Computed values

DFT-PBE predicts that Ag2TaNbO6 (R3) (-1% biaxial strain parallel to (0001)) has a volume of 12 Å³ per atom.

SevenNet-l3i5 (machine-learned potential) predicts that Tl2SbBi (P-4m2) has a bulk modulus of 25 GPa.

PBE+D3 gives LiSbSe2 (R-3m) an elastic Debye temperature of 267.6 K.

PBE0 predicts that HfSeTe (P2/m) (uniaxial strain ∥ [100]: +2.4%) has a calculated band gap of 0.0 eV.

DFT-PBE predicts that 15R-ZnS (R3m) (-2% biaxial strain parallel to (0001)) has a strain normal to the (0001) plane of 1.206 %.

BLYP gives Mo3P (I-42m) a density of states within about 0.4 eV of the Fermi level of 0.704 states/eV per atom.

DFT (r2SCAN) predicts that Na3Li2CoF8 (R-3m) has a net magnetic moment of 0.3 μB per atom.

DFT-PBEsol predicts that Li2Mg2CO (R3m) has a calculated band gap of 0.0 eV.

rev-vdW-DF2 gives Ti2S3Se (P3m1) (-0.75% biaxial strain parallel to (0001)) a volume of 19 Å³ per atom.

DFT (r2SCAN) gives Mn (Fmmm) a net magnetic moment of 0.0 μB per atom.

hybrid DFT (HSE06) gives BaSrRu2O6 (Fm-3m) a largest spin moment on one atom of 1.541 μB.

PBE+D3(BJ) predicts that TiNbS3Te (P3m1) has a density of 5.045 g/cm³, a mean distance to the nearest neighbour of 2.496 Å, a lattice constant a of 3.366 Å, a lattice constant c of 12.23 Å and a mean distance from the Nb site to its 6 nearest neighbours of 2.478 Å.